Q: What does r2SCAN+rVV10 give for LiTbS2 (R-3m)?
A: The volumetric mass density is 4.71 g/cm³ and the formation energy with respect to competing phases is -35 meV atom⁻¹.

Task: estimate the r2SCAN meta-GGA result for interstitial He (He$_{i}$) in pyrite PtN$_2$.
Answer: binding energy (BE) of one additional He atom -4.07 eV, change in cell volume induced by one extra helium atom 5.0 Å3 and change in total magnetization of the cell upon insertion of one He atom 0.00 μ_B

Task: estimate the HSE06 hybrid DFT result for CdZnGe$_2$As$_4$ (I$\bar{4}$, #82).
Answer: formation energy from the elements -0.17 eV atom⁻¹

Q: What does band alignment in G0W0 (on r2SCAN's bands) give for the GaAlO$_3$(0001) surface (R32, #155) (remark: from the mean of two faces 0.3 eV apart)?
A: The ionisation energy of the most stable surface (G₀W₀) is 8.41 eV and the depth of the G0W0 conduction band minimum below the vacuum level at the most stable surface is 1.27 eV.